Simulation summary

SrRuIrSi₂(100) surface (I4̄m2, no. 119), film 12.5 angstroms in thickness by DFT-LDA (remark: doubtful: it includes the strain energy of another functional's geometry) => specific surface energy 2.0 J m⁻²
PdSnS₄ (P2/m, no. 10), 2D sheet, 1L nanosheet by rVV10 => VBM depth below vacuum 6.4 eV
Zr₃CoAl₃Sn₂(101̄0) surface (P6̄2m, no. 189), film 12.1 angstroms in thickness by r2SCAN meta-GGA => near-Fermi-level density of states (DOS, window half-width ≈ 0.2 eV) 0.437 states/eV per atom, spin polarisation near the Fermi level 15.34 %, largest local magnetic moment (spin contribution) 0.702 μB
K2CuVS4 (Fddd), (100) surface, 6.7 Å film by r²SCAN+rVV10 => magnetic moment 0.1 μB per atom
CsZnBr₃(001) surface (C2/m, no. 12), film 17.4 angstroms in thickness by HSEsol => EA 2.1 eV
Nb₆WPd(100) surface (I4/mmm, no. 139), film 4.6 angstroms in thickness by MACE-MPA-0 (machine-learned potential) => specific surface energy 2.0 J m⁻²
ilmenite NiTiO₃ (R3̄, no. 148) by PBEsol+DMFT (remark: not the ground state) => largest long-lived d-shell local moment in the paramagnetic state 1.836 μB, largest equal-time local magnetic moment of any d shell 1.883 μB
YHBrI (R3m), sheet, 3 layers by HSE06+D3 => cleavage energy Ecl 0.2 J m⁻²
PbGe2Br6 (C2/m), sheet, 1 layer by mBEEF => EA 4.2 eV
AuHS (Aem2, no. 39), 2D sheet, 2L by HSE06+D3 => VBM depth below vacuum 5.4 eV
WCo₄Rh₄ (Cm, no. 8) by r²SCAN+rVV10 => near-Fermi-level density of states (DOS, window half-width ≈ 0.4 eV) 0.914 states/eV per atom, spin polarisation near the Fermi level -48.05 %, largest local magnetic moment (spin contribution) 2.044 μB
Ag4Al3 (Immm), neutral N interstitial, 35-atom cell by HSE06 hybrid DFT => near-Fermi-level density of states (DOS, window half-width ≈ 0.4 eV) 0.232 states/eV per atom